Computed values

[PBEsol ΔSCF on r2SCAN+rVV10 geometries] clean (101) face of TiO₂ in the anatase structure, Al atom (bonded to 3 C, and to O of the surface) of intact adsorbed AlEt3, areal coverage of 0.86 per square nanometer (remark: its lab check passed, but had no case like this; its calibration, in a metal, may not carry over; at best metastable, as a reacted form is lower): binding energy Eb of the aluminum 2p3/2 level with respect to the vacuum level of the surface without adsorbates (calibrated to one measured line) = 77.47 eV
[DFT (r2SCAN)] InP (F-43m), ordered alloy with Mg on 1 of 8 In sites, neutral In7MgP8 cell of symmetry F-43m, in shear on (111) along [11-2], other stresses relaxed: true shear stress τ at γ = 1.4% = 0.26 GPa, true shear stress τ at γ = 3.5% = 0.64 GPa, true shear stress τ at γ = 7% = 1.23 GPa, true shear stress τ at γ = 10.5% = 1.79 GPa, true shear stress τ at γ = 14% = 2.29 GPa, true shear stress τ at γ = 17.5% = 2.71 GPa
[DFT (PBEsol)] Si diffusion along the coincidence interface of W(110) with N-terminated TiN(111), matched at 14:13 surface cells, rotated by 0.8°, TiN strained by 0.8% and -2.2% (remark: the same calculation in r2SCAN missed its lab check; an idealized interface): sum of migration energy along [1̄11] and any defect formation energy = 3.92 eV, sum of migration energy along [11̄2] and any defect formation energy = 3.92 eV, minimum activation energy over directions, referenced to bulk diffusion = -1.07 eV, activation energy in the easiest direction minus the bulk value, plus the segregation energy = -1.45 eV
[HISS] 4H-silicon carbide (P6₃mc, hexagonal), Hᵢ–Cl_C center, k-type C site, M = 1 μB (q = +1), M = 0 μB (q = 0), metastable structure at q = 0 (remark: depends on the cell's size; such values missed their lab check): vertical emission energy for radiative capture of an electron by the defect in charge state +1 = 0.15 eV, optical ionization energy (vertical) for electron detrapping from charge 0 = 1.16 eV, vertical emission energy for radiative hole capture at charge state 0 = 2.52 eV, vertical photoionisation energy for hole release from charge state +1 = 3.53 eV
[finite-field PBEsol] H-passivated Si(100)-2×1 surface made up of H–Si–Si–H dimers, those unreacted Si-H bonds that were held in place (7 per cell) around the step Si-H* + Si(nPr)(OMe)3 → Si-Si(nPr)(OMe)2* + MeOH, computational cell 1.2 nm² in area (remark: not checked against measurements; the product may have lower forms; each bond is taken as a local mode): sum of the infrared intensities of their stretching vibrations after the step, for light polarized along the surface normal = 77 km/mol
[collision-limit rate theory on ωB97M-V//ωB97X-D3(BJ)] the gas-phase ligand exchange Ga(C2H5)2F + Zn(C2H5)2 → Ga(C2H5)3 + Zn(C2H5)F (remark: not checked against measurements; no saddle was found, and the real rate may be far lower): common logarithm of an upper bound on the high-pressure-limit reaction probability per collision at 100 °C = -2.4, common logarithm of an upper bound on the high-pressure-limit reaction probability per collision at 200 °C = -2.0, common logarithm of an upper bound on the high-pressure-limit reaction probability per collision at 300 °C = -1.8, common logarithm of an upper bound on the high-pressure-limit reaction probability per collision at 400 °C = -1.6
[ωB97M-V/SMD//B3LYP-D4 with 12 explicit outer waters] aqueous [WO2(C4H4O5)(OH)]⁻, octahedral, singlet, ligand bound by 1 alcohol O and 2 carboxyl O, protonated at carboxyl O; ligand, in any protonation state: L-malate: total charge on the outer waters from IAO population analysis = -0.10 e
[r2SCAN with semicore states] amorphous 5:1:3 indium-gallium-zinc oxide, Zn atom (bonded to 5 O at 1.97 to 2.26 Å), pristine structure from quench run 6 (remark: such values missed their lab check; a learned potential made the glass): nuclear quadrupole coupling constant C_Q of ⁶⁷Zn = 22.9 MHz